formula; space group; functional; remark; relative energy E_rel (reference: P-6 ordering) [meV/atom]
TaNbTiN3; P-62c; GGA-PBE; doubtful: it includes the strain energy of another functional's geometry; -10.71